Relaxed structures from a DFT study of Li on Zn's site next to Zn on Ga's site in InGaZnO4 (P2/m); Ga and Zn ordered in rows

They can include metastable forms, forms that only their symmetry keeps from distorting, and reference structures, such as a clean host or a free molecule. Many lattices were held, and may come from another functional. Learned potentials proposed many of the starting structures, and made any amorphous part.

A supercell with the defect (23 Ga, 24 In, 1 Li, 96 O and 24 Zn atoms, charge +1, net moment 3 μB), relaxed in HSE06:
168
Lattice="-6.6269 -7.6318 8.5523 -6.6422 7.5823 -8.6074 -3.3892 -9.5682 -8.6349" pbc="T T T"
O -9.969 -1.939 -14.926
Ga -8.353 -2.91 -14.73
O -6.689 -5.74 -12.805
O -8.359 -2.921 -12.792
O -10 -0.063 -12.791
O -9.991 -5.774 -12.693
O -11.679 -2.892 -12.7
O -8.34 2.817 -12.625
In -11.682 -4.841 -11.739
In -8.357 -4.825 -11.675
In -10.005 -1.975 -11.695
In -6.693 -1.958 -11.67
In -8.343 0.897 -11.64
O -11.704 -6.753 -10.711
O -6.718 -3.867 -10.662
O -8.374 -1.027 -10.663
O -8.347 -6.741 -10.57
O -10.023 -3.882 -10.575
Ga -13.382 -9.586 -8.655
Ga -6.634 -9.548 -8.679
Zn -11.676 -6.744 -8.727
Zn -5.028 -6.704 -8.698
Zn -13.325 -3.925 -8.687
Zn -6.689 -3.86 -8.677
Zn -8.331 -1.01 -8.684
Zn -9.906 1.918 -8.675
Ga -8.363 -6.745 -8.634
Ga -10.009 -3.921 -8.634
Ga -11.645 -1.153 -8.634
Ga -5.035 -0.997 -8.568
Ga -6.671 1.859 -8.582
O -13.392 -7.72 -8.433
O -6.736 -7.699 -8.396
O -8.399 -4.869 -8.422
O -10.027 -2.048 -8.408
O -6.719 3.743 -8.377
O -9.968 -7.661 -8.325
O -11.61 -4.823 -8.306
O -4.99 -4.787 -8.279
O -6.633 -1.928 -8.282
O -8.263 0.923 -8.289
O -6.858 -9.676 -6.559
O -13.376 -9.628 -6.469
O -15.024 -6.766 -6.48
O -8.39 -6.76 -6.465
O -11.685 -0.989 -6.515
O -9.905 -9.598 -6.435
O -11.593 -6.718 -6.352
O -13.246 -3.852 -6.355
O -10.04 -3.9 -6.447
O -3.394 -3.873 -6.445
O -5.048 -1.015 -6.431
O -6.705 1.848 -6.425
O -9.934 1.886 -6.356
O -8.341 4.715 -6.398
O -4.974 -6.686 -6.314
O -6.615 -3.822 -6.334
O -8.269 -0.962 -6.338
O -4.914 4.782 -6.307
Ga -9.981 -7.686 -6.164
Ga -11.631 -4.833 -6.155
Zn -11.669 -10.55 -6.094
Zn -5.056 -10.506 -6.082
Zn -13.318 -7.689 -6.084
Zn -6.694 -7.695 -6.102
Ga -3.354 -7.642 -6.128
Zn -8.33 -4.816 -6.077
Ga -5.001 -4.795 -6.14
Zn -9.973 -1.961 -6.077
Ga -6.653 -1.937 -6.141
Ga -8.302 0.92 -6.139
Zn -3.344 -1.935 -6.03
Zn -4.995 0.927 -6.043
Zn -6.637 3.786 -6.045
Ga -8.373 -10.555 -5.947
O -6.735 -13.373 -4.246
O -9.993 -7.715 -4.226
O -11.656 -4.831 -4.216
O -4.986 -4.785 -4.206
O -13.261 -1.973 -4.227
O -6.671 -1.937 -4.201
O -8.314 0.917 -4.2
O -9.982 -13.37 -4.079
O -11.621 -10.523 -4.114
O -8.36 -10.533 -4.105
O -13.298 -7.669 -4.1
O -6.661 -7.706 -4.119
O -8.307 -4.789 -4.095
O -9.965 -1.937 -4.095
O -11.603 0.91 -4.071
O -4.973 0.922 -4.053
O -3.323 -1.924 -4.048
In -11.669 -12.436 -3.092
In -11.649 -6.728 -3.104
In -8.324 -6.717 -3.117
In -5.021 -6.697 -3.142
In -13.301 -3.874 -3.088
In -9.985 -3.866 -3.106
In -6.65 -3.842 -3.096
In -11.622 -1.01 -3.064
In -8.314 -0.988 -3.098
In -4.999 -0.998 -3.056
In -9.954 1.871 -3.085
In -6.635 1.875 -3.067
In -3.314 1.893 -3.108
In -8.347 -12.456 -3.017
In -10.018 -9.571 -3.012
In -6.675 -9.563 -3.013
In -3.367 -3.819 -2.995
O -11.705 -14.369 -2.124
O -6.684 -11.5 -2.068
O -8.35 -8.61 -2.062
O -10 -5.784 -2.105
O -11.647 -2.93 -2.083
O -6.676 -0.045 -2.06
O -8.354 -14.363 -1.967
O -10.013 -11.492 -1.952
O -11.669 -8.621 -1.965
O -13.3 -5.773 -1.972
O -6.644 -5.761 -2.038
O -3.406 -5.771 -2.026
O -8.325 -2.892 -1.96
O -5.052 -2.893 -2.025
O -9.96 -0.037 -1.96
O -3.297 -0.001 -1.955
O -5.006 -8.593 -1.938
O -1.672 -2.852 -1.921
Zn -8.345 -8.616 -0.075
Zn -9.992 -5.766 -0.123
Zn -6.747 -5.774 -0.073
Zn -11.646 -2.9 -0.099
Li -4.91 -2.905 -0.076
Zn -6.69 -0.007 -0.088
Ga -8.365 -14.342 -0.019
Ga -10.014 -11.491 -0.005
Ga -1.687 -2.866 0.018
Ga -8.411 -2.832 -0.044
O -4.892 -0.942 0.034
O -8.4 -12.468 0.149
O -6.726 -3.733 0.101
O -10.056 -9.611 0.16
O -4.957 -6.811 0.157
O -11.699 -6.746 0.176
O -8.389 -0.979 0.201
O -1.692 -0.977 0.241
O -9.965 -15.264 0.266
O -6.63 -9.564 0.286
O -9.942 -3.824 0.288
O -11.569 -0.96 0.286
O -8.376 -6.725 0.376
O -3.265 -3.774 0.35
O -6.648 -5.723 2.125
O -8.291 -2.937 2.094
O -4.953 -2.785 2.234
O -8.243 -8.591 2.281
O -9.917 -5.694 2.304
Ga -6.642 -9.55 2.447
Ga -8.286 -6.677 2.388
Ga -9.934 -3.829 2.441
Ga -3.321 -3.783 2.413
Zn -8.327 -12.416 2.554
Zn -4.987 -6.657 2.597
Zn -6.602 -3.823 2.61
O -8.273 -6.685 4.355
In -8.291 -8.598 5.457
In -6.64 -5.737 5.531
O -6.666 -7.656 6.513
Zn -6.615 -7.623 8.494

A supercell with the defect (23 Ga, 24 In, 1 Li, 96 O and 24 Zn atoms, charge +1, net moment 1 μB), relaxed in HSE06:
168
Lattice="-6.6269 -7.6318 8.5523 -6.6422 7.5823 -8.6074 -3.3892 -9.5682 -8.6349" pbc="T T T"
O -9.955 -1.846 -14.936
O -13.324 -5.794 -12.84
O -6.718 -5.786 -12.804
O -8.36 -2.895 -12.835
O -10.018 -5.792 -12.675
O -11.644 -2.912 -12.702
O -9.993 -0.038 -12.676
O -8.313 2.782 -12.638
In -11.683 -4.836 -11.709
In -8.361 -4.823 -11.718
In -6.7 -1.962 -11.681
In -10.007 -1.992 -11.646
In -8.328 0.904 -11.539
O -11.733 -6.768 -10.669
O -6.72 -3.88 -10.689
O -8.363 -6.725 -10.563
O -10.008 -3.892 -10.563
O -8.355 -1.046 -10.641
Zn -11.598 -6.719 -8.711
Zn -5.104 -6.714 -8.709
Zn -6.715 -3.856 -8.708
Zn -13.254 -3.83 -8.732
Zn -8.337 -1.014 -8.653
Ga -8.359 -6.737 -8.627
Ga -10.003 -3.877 -8.618
Ga -5.055 -0.976 -8.602
Ga -6.68 1.867 -8.56
O -13.277 -7.853 -8.435
O -6.77 -7.716 -8.403
O -8.403 -4.854 -8.406
O -10.054 -2.002 -8.417
O -6.723 3.741 -8.383
O -9.947 -7.667 -8.312
O -11.606 -4.799 -8.328
O -5.011 -4.782 -8.294
O -6.627 -1.935 -8.285
O -8.275 0.926 -8.298
O -15.073 -6.782 -6.552
O -13.363 -9.542 -6.512
O -10.041 -3.894 -6.458
O -3.349 -3.894 -6.499
O -11.69 -1.051 -6.466
O -6.744 -9.588 -6.433
O -9.953 -9.549 -6.364
O -11.621 -6.697 -6.393
O -8.384 -6.742 -6.449
O -4.89 -6.698 -6.387
O -13.277 -3.87 -6.406
O -5.046 -1.019 -6.427
O -6.697 1.841 -6.433
O -8.332 4.701 -6.407
Ga -14.998 -10.514 -6.266
O -6.591 -3.828 -6.322
O -8.258 -0.969 -6.334
O -9.905 1.889 -6.335
O -4.93 4.781 -6.274
Ga -8.334 -10.522 -6.175
Ga -9.983 -7.67 -6.164
Ga -11.638 -4.811 -6.151
Zn -11.664 -10.537 -6.118
Zn -5.01 -10.49 -6.137
Zn -6.672 -7.662 -6.073
Zn -8.324 -4.807 -6.069
Ga -4.982 -4.805 -6.142
Zn -9.981 -1.955 -6.057
Ga -6.642 -1.943 -6.131
Ga -8.294 0.916 -6.13
Zn -13.329 -7.646 -6.034
Zn -3.338 -1.926 -6.038
Zn -4.991 0.921 -6.034
Zn -6.639 3.782 -6.033
Ga -3.342 -7.634 -5.914
O -8.355 -10.526 -4.222
O -10.012 -7.664 -4.228
O -11.659 -4.823 -4.224
O -4.979 -4.812 -4.207
O -13.303 -1.997 -4.237
O -6.655 -1.943 -4.192
O -8.299 0.914 -4.189
O -10.005 -13.396 -4.122
O -11.651 -10.519 -4.131
O -13.319 -7.645 -4.092
O -6.631 -7.621 -4.085
O -8.304 -4.788 -4.086
O -9.959 -1.933 -4.078
O -3.309 -1.929 -4.06
O -11.592 0.908 -4.106
O -4.974 0.934 -4.053
In -11.681 -12.453 -3.153
In -8.354 -12.44 -3.162
In -10.004 -9.569 -3.123
In -6.682 -9.56 -3.117
In -11.647 -6.717 -3.087
In -8.331 -6.706 -3.097
In -13.295 -3.866 -3.082
In -9.978 -3.854 -3.084
In -6.657 -3.845 -3.088
In -11.649 -1.003 -3.088
In -8.304 -0.998 -3.084
In -4.987 -0.981 -3.061
In -9.959 1.863 -3.125
In -3.326 1.881 -3.053
In -5.027 -6.685 -2.992
In -3.342 -3.828 -3.036
In -1.666 -0.962 -3.022
In -6.638 1.868 -3.042
O -11.698 -14.355 -2.13
O -6.731 -11.492 -2.083
O -8.357 -8.63 -2.108
O -10.004 -5.773 -2.093
O -11.648 -2.924 -2.089
O -5.025 -2.899 -2.062
O -6.672 -0.048 -2.056
O -8.323 -14.319 -2.033
O -10.009 -11.486 -1.995
O -11.663 -8.629 -1.996
O -13.285 -5.764 -1.959
O -3.378 -5.726 -2.014
O -8.31 -2.902 -1.958
O -9.956 -0.042 -1.964
O -5.026 -8.617 -1.94
O -6.675 -5.736 -1.946
O -1.68 -2.881 -1.928
O -3.333 -0.019 -1.931
Li -13.294 -0.196 -0.184
Zn -8.393 -14.416 -0.078
Ga -10.12 -11.409 -0.091
Zn -8.334 -8.6 -0.121
Zn -9.982 -5.756 -0.103
Zn -11.645 -2.904 -0.104
Zn -4.987 -2.877 -0.077
Ga -9.966 -0.194 -0.07
Zn -6.624 -0.039 -0.077
O -10.08 -15.422 -0.009
Ga -5.021 -8.605 0.002
Ga -6.677 -5.757 0.004
Zn -3.344 -5.723 -0.028
Ga -8.312 -2.933 -0.019
Ga -1.686 -2.852 0.023
Ga -3.305 -0.039 0.013
O -8.432 -12.341 0.114
O -10.071 -9.566 0.148
O -11.699 -6.742 0.163
O -5.062 -6.726 0.189
O -6.699 -3.876 0.204
O -8.333 -1.057 0.201
O -1.734 -1.008 0.243
O -6.63 -9.514 0.291
O -8.279 -6.675 0.279
O -9.926 -3.822 0.29
O -3.283 -3.787 0.337
O -11.564 -0.996 0.328
O -4.923 -0.945 0.326
O -6.698 -5.775 2.139
O -8.263 -8.573 2.229
O -9.911 -5.716 2.239
O -8.348 -2.91 2.161
O -4.918 -2.837 2.292
Ga -6.657 -9.546 2.444
Ga -8.302 -6.689 2.449
Ga -9.95 -3.832 2.439
Zn -4.989 -6.688 2.528
Zn -6.637 -3.833 2.526
Ga -3.292 -3.798 2.457
Zn -8.311 -12.437 2.588
O -8.312 -6.696 4.38
In -6.633 -5.755 5.517
O -6.653 -7.654 6.499
